First-principles data

* La<sub>4</sub>Au<sub>9</sub>Al<sub>13</sub> (P-6m2, #187): r²SCAN L* 77, CIELAB a* 0.00, yellowness (b*) 0.00, CIELAB chroma C* 0.00
* Sc<sub>2</sub>ZrRh<sub>3</sub> (Cmmm, #65): r²SCAN Sc 3d contribution to N(E<sub>F</sub>) in states per eV per Sc atom 0.48, Zr 4d contribution to N(E<sub>F</sub>) in states per eV per Zr atom 0.79, Rh 4d contribution to N(E<sub>F</sub>) in states per eV per Rh atom 0.60
* WMo<sub>3</sub>Te<sub>2</sub>Se<sub>6</sub> (P-6m2, #187): r2SCAN+rVV10 shifted to the HSE06 gap static index of refraction (electronic only) 3.71, electronic contribution to the dielectric constant 13.8, 589 nm refractive index 4.51, birefringence in the long-wavelength limit 0.782, birefringence at a wavelength of 589 nm 1.281, photon energy hν at the 1 per micron onset of direct absorption 1.48 eV
* SrFe<sub>3</sub>Ge<sub>2</sub> (P6<sub>3</sub>/mmc, #194): HSE computed bandgap energy 0.00 eV
* CuAmS<sub>2</sub> (P2<sub>1</sub>/c, #14): HSE computed bandgap energy 0.70 eV
* CsAgScCl<sub>6</sub> (C2, #5): r2SCAN+rVV10 E<sub>form</sub> -1.82 eV/atom
* AgTi<sub>4</sub>(PO<sub>4</sub>)<sub>6</sub> (P-1, #2): r²SCAN ⟨q<sub>Bader</sub>⟩(Ag) 1.11 e, ⟨q<sub>Bader</sub>⟩(Ti) 2.47 e, ⟨q<sub>Bader</sub>⟩(P) 3.91 e, ⟨q<sub>Bader</sub>⟩(O) -1.44 e
* Ba2RhH5 (I4mm): r2SCAN with spin–orbit coupling spin-splitting energy ΔE (VB) 20 meV, conduction-band spin splitting Δ<sub>c</sub> 0.00 meV